Calculated properties

InZnPt₂ (#139) by r2SCAN meta-GGA -> states at the Fermi level 0.22 per eV per atom
In₂AgIrBa (#123) by r2SCAN meta-GGA -> states at the Fermi level 0.34 per eV per atom
Bi₅Rh₂Mg₄ (#10) by r2SCAN meta-GGA -> states at the Fermi level 0.38 per eV per atom
ZnRuNi₂N (#123) by r2SCAN meta-GGA -> states at the Fermi level 0.49 per eV per atom